Formula	Symmetry	Method	Result
Sc6RuGe2	P-62m, no. 189	r²SCAN	CIELAB lightness L* 73; CIELAB a* -3; yellowness (b*) -3; C*ab 4
NiPt3Ge4	Pm	r²SCAN	C46 -4.9 GPa
C4H6N2OS	P2_12_12_1, no. 19	r2SCAN+rVV10	mean net atomic charge of C from Bader analysis 0.38 e; mean net atomic charge of H from Bader analysis 0.18 e; mean net atomic charge of O from Bader analysis -1.34 e; mean net atomic charge of N from Bader analysis -1.32 e; mean net atomic charge of S from Bader analysis 1.39 e
ZrCoBN	P4/nmm, no. 129	r²SCAN	D(EF) 0.57 per eV per atom
PrNpO4	R-3m, no. 166	r²SCAN	NN Np–O separation 2.12 Å; NN Pr–O separation 2.46 Å
BaPbSnBr6	P4_2nm, no. 102	r2SCAN+rVV10	principal EFG component Vzz at the Ba site 4.04 ×10²¹ V/m²; electric field gradient asymmetry η at the barium nucleus 0.22; Ba quadrupolar coupling magnitude 23.1 MHz; Ba NQR frequency ν_NQR (highest line) 11.6 MHz; principal EFG component Vzz at the Pb site -4.69 ×10²¹ V/m²; electric field gradient asymmetry η at the lead nucleus 0.70
U4RhGa12	Im-3m, no. 229	r²SCAN	incompressibility 99 GPa
TlPuCl5	C2/c	r2SCAN+rVV10	formation energy from the elements -1.9 eV per atom
Ti6CuC4	Cmcm, no. 63	r²SCAN	avg. Im ε_inter for λ from 800 to 2500 nm 33
Na5MnZr2F15	Cmcm, no. 63	r2SCAN+U	formation energy from the elements -3.5 eV per atom
Cu3(PO4)2	P-1, no. 2	r2SCAN shifted to the HSE06 gap	RI at 589 nm (vibration direction 43° from b) 1.78; refractive index (589 nm, 24° from c) 1.87; n (λ = 589 nm, E at 44° to a) 2.02
Sr2Bi2O2S3	C2/m, no. 12	r2SCAN shifted to the HSE06 gap	refractive index (589 nm, 4° from c) 2.33; refractive index n along [010] at λ = 589 nm 3.38; index of refraction at 589 nm approximately perpendicular to the bc-plane 3.41